Q: What does CCSD(T)//PBE0-D3(BJ) give for the gas-phase reaction AlH2I → AlI + H2 (remark: the same calculation in ωB97M-V missed its lab check on main-group barriers)?
A: The activation enthalpy at 298 K (one step) is 292.8 kJ/mol.

Task: estimate the r²SCAN result for Ag at the Σ11 (332)[1-10] symmetric tilt grain boundary in fcc Cu (one solute atom per 1.20 nm²) (remark: only its sign was checked against measurements).
Answer: Rice-Wang change in the work of separation per solute atom (negative if embrittling) (solute left where the cleavage finds it) -0.12 eV and change in the work of separation per area (solute left where the cleavage finds it) -0.02 J/m²

Q: What does r2SCAN with semicore states give for an O atom (bonded to 2 In and 1 Ga at 1.93 to 2.18 Å) in amorphous In-Ga oxide (In:Ga = 3:1) (defect-free, quenched sample 4) (remark: such values missed their lab check; a learned potential made the glass)?
A: The quadrupole coupling C_Q of ¹⁷O is 3.66 MHz.

Task: estimate the rev-vdW-DF2 result for cyclo[CCHCCHCH] adsorbed on N-terminated ε-TaN(10-11).
Answer: shortest bond from adsorbate C to surface Ta 2.06 Å, longest C-C bond length within the adsorbate 1.54 Å and longest C-H bond length within the adsorbate 1.10 Å

Q: What does one-shot HSE06 on r2SCAN+rVV10 orbitals and geometries give for an m-ZrO₂ (1̄11) slab in vacuum (P21/c, 5 cation layers) (double-sided H₂O adsorption, 6 per side per 44 Å² cell) (remark: not checked against measurements; some molecules are loosely bound and turn easily; sensitive to the arrangement of H; the k-mesh can miss a band edge)?
A: The electron affinity (from the bulk band edge, mean of both faces) is 1.71 eV.

Q: What does LAK on r2SCAN geometries give for a Zn atom (neighbours O at 1.85, 1.85 and 2.06 Å; nearest metal Zn at 3.15 Å; 3.97 Å from the defect) at interstitial H (charge +1; as a hydroxyl; nearest metals Zn at 2.7 Å, Zn at 2.7 Å, Zn at 2.7 Å, Zn at 3.5 Å and In at 3.8 Å) in InGaZnO₄ (amorphous, low density, 5.24 g/cm³) (remark: such values missed their lab check; a learned potential made the glass)?
A: The quadrupole coupling C_Q of ⁶⁷Zn is 49.1 MHz and the field-gradient asymmetry η is 0.76.

Q: What does optB88-vdW on rev-vdW-DF2 geometries give for an ordered monolayer of the thiol C4H10S (R-SH → RS* + H*, R = butyl, H* on a surface anion) on bare rutile SnO2(110) (molecules packed at 4.66 per nm², 2 to a cell) (remark: not checked against measurements; sensitive to the slab's thickness; the slab's gap closes, so charge may pass between its sides)?
A: The reaction energy per molecule (from the uncoated surface and the gas, negative if favourable) is -1.73 eV.

Q: What does r2SCAN+rVV10 give for HCl-treated amorphous HfO₂ (bare before treatment, 2.5 HCl/nm² adsorbed) (1.20 nm² surface cell) (remark: a rebuilt layer, which a real surface needn't reach; one patch of a glass that a learned potential made)?
A: The highest occupied level of the slab's upper half (relative to vacuum) is -6.92 eV and the lowest unoccupied level of the slab's upper half (relative to vacuum) is -2.69 eV.

Task: estimate the scalar-relativistic r2SCAN result for an isolated pair of neutral Zn and Ga atoms (lowest electronic state found, spin-unrestricted).
Answer: net number of unpaired spins (2 Å apart) 1, net number of unpaired spins (2.2 Å apart) 1 and net number of unpaired spins (2.4 Å apart) 1

Task: estimate the DD-r2SCAN + one-dimensional multiphonon theory with HSE06 coupling result for a vacancy on the N sublattice neighboring a Li-on-Ga substitution (V_N–Li_Ga) in wurtzite gallium(III) nitride (spin state with total moment 1 μB for defect charge 0 and 0 μB for defect charge -1, metastable form of the defect at charge -1) (remark: one charge is never the lowest (negative U); such values missed their lab check badly, and real capture can be far faster).
Answer: direct multiphonon capture cross-section at 300 K (electron capture at charge 0) 1.3e-17 cm²

Task: estimate the binary-encounter-Bethe (BEB) theory on Hartree-Fock orbitals with an ωB97M-V threshold result for gaseous ZnMe(CH2tBu) (name: methyl(neopentyl)zinc) (remark: not checked against measurements).
Answer: total electron-impact ionization cross section at 70 eV 19.1 Å², total electron-impact ionization cross section at 100 eV 18.7 Å², total electron-impact ionization cross section at 200 eV 15.1 Å², total electron-impact ionization cross section at 500 eV 9.13 Å² and total electron-impact ionization cross section at 1000 eV 5.64 Å²

Q: What does r2SCAN+rVV10 give for polar orthorhombic HfO₂ with both Sn substitution (6.25% of cation sites) and uncompensated O-site vacancies (3.12% of O sites) (stress-free, single Hf₃₀Sn₂O₆₂ special quasirandom structure, collective polarization reversal through the nonpolar tetragonal intermediate) (remark: the tetragonal structure is distorted)?
A: The mean travel of the anions relative to the cations is 0.479 Å and the effective charge of an anion over its travel is -2.05 e.

Task: estimate the transition-state theory on r2SCAN+rVV10 result for the reaction O-H* + O-HfI3* → (O)2HfI2* + HI (later ligand exchange; following O-H* + HfI4 → O-HfI3* + HI; the grafted Hf is bonded to one O and one OH of the surface) on non-crystalline SiO₂ with 4.1 surface OH per nm² (1.45 nm² surface cell) (remark: this method missed its lab check on barriers; one patch of a glass that a learned potential made; the products lie above the transition state).
Answer: log10 of the rate constant of crossing the barrier in s⁻¹ (100 °C) 7.7, log10 of the rate constant of crossing the barrier in s⁻¹ (200 °C) 8.9, log10 of the rate constant of crossing the barrier in s⁻¹ (300 °C) 9.6 and log10 of the rate constant of crossing the barrier in s⁻¹ (400 °C) 10.2

Q: What does r2SCAN+rVV10 on rescaled rev-vdW-DF2 geometries give for B in place of one Ti atom 0.2 Å below the TiN(100) surface (B relaxes off the site) (remark: the same calculation in rev-vdW-DF2 missed its lab check on pure metals; run without spin, though it may be magnetic; reference state: run without spin, though it may be magnetic)?
A: The segregation energy (from the like site 4.2 Å deep, negative if this site is favored) is -0.37 eV.

Task: estimate the transition-state theory on rev-vdW-DF2//r2SCAN+rVV10 (no better than guessing on published processes) result for the initial uptake of HfCl4 after the inhibitor butyltrihydroxysilane (100 Pa; a full layer wherever it stays) on bare W(110) versus amorphous Si3N4 with 4.3 NH2 and 4.3 NH per nm² (precursor at 10 Pa) (remark: this method missed its lab check on sticking probabilities; first steps on ideal surfaces, not a film's selectivity; one patch of a glass that a learned potential made; the limits are for a further step that takes 1 s or no time; the slab has a lower form; this approach missed its lab check on selectivity; uptake on Si3N4 is rough; uptake on W(110) is rough).
Answer: lower limit of log10 of the uptake rate on W(110) over that on Si3N4 (150 °C) -42.3, lower limit of log10 of the uptake rate on W(110) over that on Si3N4 (250 °C) -34.1, lower limit of log10 of the uptake rate on W(110) over that on Si3N4 (350 °C) -28.6, upper limit of log10 of the uptake rate on W(110) over that on Si3N4 (150 °C) -21.8, upper limit of log10 of the uptake rate on W(110) over that on Si3N4 (250 °C) -17.6 and upper limit of log10 of the uptake rate on W(110) over that on Si3N4 (350 °C) -14.7

Task: estimate the r2SCAN+rVV10 result for the reaction Zn* + 2 F* + 2 Sn(acac)2(g) → Zn vacancy + Zn(acac)2(g) + 2 SnF(acac)(g) at a top Zn atom (originally bonded to 4 F and 1 O) on (101̄0) surface of fluorinated wurtzite-type ZnO, 11.9 F atoms/nm² (1.34 nm² surface cell) (remark: this method missed its lab check on which materials etch; the surface is metastable, as it has a lower form).
Answer: overall reaction energy per atom removed 1.20 eV

Q: What does HISS give for hydrogen interstitial defect in amorphous In-Ga-Zn oxide of metal composition In:Ga:Zn = 1:3:2 (structure 2, 168 atoms per cell, E_F = E_C, μ = ½E(H₂)) (remark: a learned potential made the glass; not checked against measurements)?
A: The formation energy at the most stable site (charge +1) is -0.31 eV and the formation energy at the most stable site (charge -1, counting only the hydride at -1) is 0.34 eV.

Q: What does r2SCAN + Boltzmann transport with a constant relaxation time give for Ba3 Ge16 Ir4 in I4/mmm, no. 139 (crystal structure from r2SCAN) (remark: this method missed its lab check on Hall coefficients for a constant mean free path; a component's sign depends on the scattering that is assumed)?
A: The ordinary weak-field Hall coefficient at 295 K (negative if electron-like) (field along a) is 4.92 ×10⁻¹⁰ m³/C, the ordinary weak-field Hall coefficient at 295 K (negative if electron-like) (field along c) is 2.04 ×10⁻¹⁰ m³/C and the ordinary weak-field Hall coefficient at 295 K (negative if electron-like) (averaged over directions) is 3.96 ×10⁻¹⁰ m³/C.

Q: What does ωB97M-V/SMD//B3LYP-D4 give for the third transition state in the aqueous cleavage of the Si-O bond of Si(OSiH3)3-OH (a cluster model of SiO2) by HF2⁻ with NH4⁺ (3 further explicit waters, etchant at 1 mol/L, its parts already together, associative path; at this point: Si-O breaks)?
A: The Si-O Wiberg bond order (bond to the leaving group) is 0.20, the intrinsic atomic orbital charge on the central Si is 1.95 e and the intrinsic atomic orbital charge on the leaving O is -0.75 e.

Q: What does HSE06 (partly with r2SCAN force constants) + T-matrix and Boltzmann transport give for Si at an interstitial site (Siᵢ) in zincblende boron monophosphide (neutral charge state, defect density 1×10²⁰ cm⁻³) (remark: the same calculation in r2SCAN missed its lab check; from a small supercell, whose images affect the defect strongly)?
A: The lattice thermal conductivity at 300 K (free paths limited by boundaries to 20 nm) is 25.6 W/(m K), the lattice thermal conductivity at 300 K (free paths limited by boundaries to 100 nm) is 53.1 W/(m K) and the lattice thermal conductivity at 300 K (free paths limited by boundaries to 1000 nm) is 91.9 W/(m K).

Q: What does r2SCAN+rVV10 give for CF₂/Pt(111), clean surface (adsorbed as the whole molecule, 0.94 per square nanometre)?
A: The shortest bond from adsorbate C to surface Pt is 2.03 Å and the largest change in C-F bond length on adsorption is 0.036 Å.

Task: estimate the r2SCAN+rVV10 result for single Ni atom on freestanding 1H-MoS₂ monolayer with an S divacancy formed by removing the top and bottom S atoms of one column (remark: this method missed its lab check).
Answer: binding energy (at its deepest site, against the free atom, positive if bound) 3.95 eV, energy relative to bulk Ni (at its deepest site) 0.90 eV and energy relative to an adatom on the pristine sheet (at its deepest site) -0.67 eV

Task: estimate the r2SCAN+rVV10 result for the reaction PH3(g) → PH2* + H* (dissociative adsorption; PH2 goes to the Si atom and H to the As atom) at the two atoms of one dimer (bare Si and bare As) on clean Si(001)-2×1 (2.36 nm² cell) (remark: not checked against measurements; the adsorbed state is at another site).
Answer: adsorption energy before reaction (negative if bound) -1.31 eV

Q: What does harmonic transition-state theory on r2SCAN+rVV10//rev-vdW-DF2 give for CHC(O)CCHCHC* dissociation into CCHCHCCO* and CH* on Rh(211) (remark: the same calculation in rev-vdW-DF2 missed its lab check on barriers; the slab's lower magnetic state isn't used)?
A: The log10 of the forward rate constant in s⁻¹ (200 °C) is 2.7, the log10 of the forward rate constant in s⁻¹ (300 °C) is 4.6, the log10 of the forward rate constant in s⁻¹ (400 °C) is 6.0 and the log10 of the backward rate constant in s⁻¹ (300 °C, per site at unit coverages) is 1.4.

Task: estimate the PBE0-D3(BJ) result for gaseous NiI2.
Answer: Ni-I distance (centre to ligand) 2.380 Å, intrinsic atomic orbital charge on the central Ni 0.92 e and Bader charge on the central Ni 0.76 e

Q: What does ωB97M-V//ωB97X-D3(BJ) give for the reactant complex of the gas-phase reaction Hf(CH3O)3Cp + SiH(OSiH3)3 → Hf(Si(OSiH3)3)(CH3O)2Cp + CH3OH (singlet; second reactant: a molecular model of a hydride; surface modeled: silica) (remark: not checked against measurements)?
A: The enthalpy at 298 K relative to the separated reactants is -58.4 kJ/mol.

Task: estimate the r2SCAN on r2SCAN+rVV10 geometries result for an N atom (bonded to H and 2 C) of gaseous N,N'-diisopropylacetamidine (HiPr-amd) (isolated molecule).
Answer: Bader charge of N (ground state) -1.28 e and Bader charge of N (with the core hole, counting its charge) -1.22 e

Task: estimate the r2SCAN+rVV10 result for initially bare anatase TiO2(101), after adsorbing 1.7 HCl per nm² (1.16 nm² cell).
Answer: mean Bader charge (added H bonded to 1 O) 0.63 e and mean H-O bond length (added H bonded to 1 O) 0.967 Å

Task: estimate the rev-vdW-DF2 result for adsorbed CF₃CHO on Ir(211) (remark: this method missed its lab check).
Answer: adsorption energy (negative if bound) -1.89 eV and formation energy (against H2O(g), CH4(g), HF(g) and H2(g)) 2.91 eV

Task: estimate the r2SCAN+rVV10 result for wurtzite AlN with B on 8.33% of the cation sites ((0001) film at +2% biaxial strain, one quasi-random Al44B4N48 cell, lowest unconstrained path found for polarization reversal in 48 formula units).
Answer: volume per cation site (at the transition state) 20.77 Å³, c/a ratio (at the transition state) 1.575 and calculated band gap (at the transition state) 4.20 eV

Q: What does ωB97M-V//r2SCAN+rVV10 with a CCSD(T) cluster correction give for the reaction Ge2H6(g) + H* → GeH3* + GeH4(g) (exchange with a surface group; the molecule's Ge atom gives one of its own H atoms to the leaving group, and takes the surface's) at a surface Si atom on Si(110):H (1.25 nm² surface cell) (remark: not checked against measurements)?
A: The adsorption energy before reaction (negative if bound) is -0.30 eV, the reaction energy (from the separated reactants to the separated products) is -0.10 eV, the reaction energy (from the separated reactants to the adsorbed products, before desorption) is -0.31 eV and the desorption energy of the gaseous product is 0.20 eV.

Task: estimate the RPBE//rev-vdW-DF2 result for the reaction 13/2 RhSi(s) + Rh(acac)(CO)2(g) → 3/2 Rh5Si3(s) + 2 SiO2(s) + 21/4 C(s) + 7/4 CH4(g) (acac: acetylacetonate) (remark: this method missed its lab check, putting depositions too far uphill).
Answer: electronic reaction energy -8.37 eV, reaction free energy with each gas at 1 bar (200 °C) -8.19 eV, reaction free energy with each gas at 1 bar (300 °C) -8.15 eV and reaction free energy with each gas at 1 bar (400 °C) -8.10 eV